Calculated properties

[HSEsol] Y6LuScO2 in Fm-3m: mean atomic volume = 23 Å^3/atom